Calculated properties

L21 Co2HfAl was studied in DFT-r2SCAN, where its per-axis rms displacement of Co atoms from equilibrium at 0 K equals 0.039 Å, its per-axis rms displacement of Hf atoms from equilibrium at 0 K equals 0.027 Å and its per-axis rms displacement of Al atoms from equilibrium at 0 K equals 0.047 Å.

Within DFT-r2SCAN, Cs4K2CuSi2O8 (P4_2/mnm, no. 136) is found to have a per-axis rms displacement of Cs atoms from equilibrium at 0 K of 0.047 Å, a per-axis rms displacement of K atoms from equilibrium at 0 K of 0.059 Å, a per-axis rms displacement of Cu atoms from equilibrium at 0 K of 0.045 Å, a per-axis rms displacement of Si atoms from equilibrium at 0 K of 0.046 Å and a per-axis rms displacement of O atoms from equilibrium at 0 K of 0.067 Å.

Within r2SCAN+U, alpha-chromium phosphate is found to have a per-axis rms displacement of Cr atoms from equilibrium at 0 K of 0.036 Å, a per-axis rms displacement of P atoms from equilibrium at 0 K of 0.038 Å and a per-axis rms displacement of O atoms from equilibrium at 0 K of 0.053 Å.

wurtsalt ZnZrN2 (P3m1, no. 156) was studied in DFT-r2SCAN, where its per-axis rms displacement of Zn atoms from equilibrium at 0 K equals 0.044 Å, its per-axis rms displacement of Zr atoms from equilibrium at 0 K equals 0.034 Å and its per-axis rms displacement of N atoms from equilibrium at 0 K equals 0.052 Å.

Zn2PtO4 (Imma, no. 74) was studied in DFT-r2SCAN, where its per-axis rms displacement of Zn atoms from equilibrium at 0 K equals 0.041 Å, its per-axis rms displacement of Pt atoms from equilibrium at 0 K equals 0.025 Å and its per-axis rms displacement of O atoms from equilibrium at 0 K equals 0.051 Å.

ScIr3Si7 (R-3c) was studied in DFT-r2SCAN, where its per-axis rms displacement of Sc atoms from equilibrium at 0 K equals 0.050 Å, its per-axis rms displacement of Ir atoms from equilibrium at 0 K equals 0.025 Å and its per-axis rms displacement of Si atoms from equilibrium at 0 K equals 0.046 Å.

Within DFT-r2SCAN, La2N2Se (C2/c, no. 15) is found to have a per-axis rms displacement of La atoms from equilibrium at 0 K of 0.034 Å, a per-axis rms displacement of N atoms from equilibrium at 0 K of 0.060 Å and a per-axis rms displacement of Se atoms from equilibrium at 0 K of 0.041 Å.

Within r2SCAN+rVV10, CuAlGeTe4 (I-4, no. 82) is found to have a per-axis rms displacement of Cu atoms from equilibrium at 0 K of 0.052 Å, a per-axis rms displacement of Al atoms from equilibrium at 0 K of 0.055 Å, a per-axis rms displacement of Ge atoms from equilibrium at 0 K of 0.043 Å and a per-axis rms displacement of Te atoms from equilibrium at 0 K of 0.041 Å.

CuAlF6 (R-3, no. 148) was studied in DFT-r2SCAN, where its per-axis rms displacement of Cu atoms from equilibrium at 0 K equals 0.035 Å, its per-axis rms displacement of Al atoms from equilibrium at 0 K equals 0.043 Å and its per-axis rms displacement of F atoms from equilibrium at 0 K equals 0.058 Å.

Within r2SCAN+rVV10, Ag2GeTe3 (Cmc2_1, no. 36) is found to have a per-axis rms displacement of Ag atoms from equilibrium at 0 K of 0.056 Å, a per-axis rms displacement of Ge atoms from equilibrium at 0 K of 0.045 Å and a per-axis rms displacement of Te atoms from equilibrium at 0 K of 0.045 Å.

SmMn(SeO3)2Cl (P-1, no. 2) was studied in r2SCAN+U, where its per-axis rms displacement of Sm atoms from equilibrium at 0 K equals 0.034 Å, its per-axis rms displacement of Mn atoms from equilibrium at 0 K equals 0.049 Å, its per-axis rms displacement of Se atoms from equilibrium at 0 K equals 0.040 Å, its per-axis rms displacement of Cl atoms from equilibrium at 0 K equals 0.059 Å and its per-axis rms displacement of O atoms from equilibrium at 0 K equals 0.063 Å.

strontium hexahydroxozincate (Sr2Zn(OH)6) (P2_1/c, no. 14) was studied in DFT-r2SCAN, where its per-axis rms displacement of Sr atoms from equilibrium at 0 K equals 0.043 Å, its per-axis rms displacement of Zn atoms from equilibrium at 0 K equals 0.050 Å, its per-axis rms displacement of O atoms from equilibrium at 0 K equals 0.067 Å and its per-axis rms displacement of H atoms from equilibrium at 0 K equals 0.136 Å.

hexagonal perovskite Ba3ZnIr2O9 was studied in DFT-r2SCAN, where its per-axis rms displacement of Ba atoms from equilibrium at 0 K equals 0.037 Å, its per-axis rms displacement of Zn atoms from equilibrium at 0 K equals 0.042 Å, its per-axis rms displacement of Ir atoms from equilibrium at 0 K equals 0.027 Å and its per-axis rms displacement of O atoms from equilibrium at 0 K equals 0.060 Å.

Within DFT-r2SCAN, Na3LiP2O7 (C222_1, no. 20) is found to have a per-axis rms displacement of Na atoms from equilibrium at 0 K of 0.071 Å, a per-axis rms displacement of Li atoms from equilibrium at 0 K of 0.081 Å, a per-axis rms displacement of P atoms from equilibrium at 0 K of 0.044 Å and a per-axis rms displacement of O atoms from equilibrium at 0 K of 0.064 Å.

Within DFT-r2SCAN, orthorhombic cesium perchlorate is found to have a per-axis rms displacement of Cs atoms from equilibrium at 0 K of 0.053 Å, a per-axis rms displacement of Cl atoms from equilibrium at 0 K of 0.059 Å and a per-axis rms displacement of O atoms from equilibrium at 0 K of 0.087 Å.

Within DFT-r2SCAN, KCuGaF6 (P2_1/c, no. 14) is found to have a per-axis rms displacement of K atoms from equilibrium at 0 K of 0.069 Å, a per-axis rms displacement of Cu atoms from equilibrium at 0 K of 0.045 Å, a per-axis rms displacement of Ga atoms from equilibrium at 0 K of 0.039 Å and a per-axis rms displacement of F atoms from equilibrium at 0 K of 0.066 Å.

Within DFT-r2SCAN, Sr3YRhO6 (R-3c, no. 167) is found to have a per-axis rms displacement of Sr atoms from equilibrium at 0 K of 0.038 Å, a per-axis rms displacement of Y atoms from equilibrium at 0 K of 0.034 Å, a per-axis rms displacement of Rh atoms from equilibrium at 0 K of 0.030 Å and a per-axis rms displacement of O atoms from equilibrium at 0 K of 0.057 Å.

HfZrGa (Fmmm, no. 69) was studied in DFT-r2SCAN, where its per-axis rms displacement of Hf atoms from equilibrium at 0 K equals 0.032 Å, its per-axis rms displacement of Zr atoms from equilibrium at 0 K equals 0.037 Å and its per-axis rms displacement of Ga atoms from equilibrium at 0 K equals 0.039 Å.

Within DFT-r2SCAN, Li2CoSnS4 (Pc, no. 7) is found to have a per-axis rms displacement of Li atoms from equilibrium at 0 K of 0.093 Å, a per-axis rms displacement of Co atoms from equilibrium at 0 K of 0.048 Å, a per-axis rms displacement of Sn atoms from equilibrium at 0 K of 0.040 Å and a per-axis rms displacement of S atoms from equilibrium at 0 K of 0.056 Å.

LiRhO2 (Fd-3m, no. 227) was studied in DFT-r2SCAN, where its per-axis rms displacement of Li atoms from equilibrium at 0 K equals 0.102 Å, its per-axis rms displacement of Rh atoms from equilibrium at 0 K equals 0.030 Å and its per-axis rms displacement of O atoms from equilibrium at 0 K equals 0.053 Å.

K2Sb4O11 (C2/m) was studied in DFT-r2SCAN, where its per-axis rms displacement of K atoms from equilibrium at 0 K equals 0.083 Å, its per-axis rms displacement of Sb atoms from equilibrium at 0 K equals 0.030 Å and its per-axis rms displacement of O atoms from equilibrium at 0 K equals 0.057 Å.

Bi4Ir2O11 (P-1) was studied in DFT-r2SCAN, where its per-axis rms displacement of Bi atoms from equilibrium at 0 K equals 0.031 Å, its per-axis rms displacement of Ir atoms from equilibrium at 0 K equals 0.026 Å and its per-axis rms displacement of O atoms from equilibrium at 0 K equals 0.058 Å.

RbAuBr3 (C2/m, no. 12) was studied in r2SCAN+rVV10, where its per-axis rms displacement of Rb atoms from equilibrium at 0 K equals 0.066 Å, its per-axis rms displacement of Au atoms from equilibrium at 0 K equals 0.040 Å and its per-axis rms displacement of Br atoms from equilibrium at 0 K equals 0.058 Å.

BiRuSe (P2_1/c, no. 14) was studied in DFT-r2SCAN, where its per-axis rms displacement of Bi atoms from equilibrium at 0 K equals 0.029 Å, its per-axis rms displacement of Ru atoms from equilibrium at 0 K equals 0.031 Å and its per-axis rms displacement of Se atoms from equilibrium at 0 K equals 0.036 Å.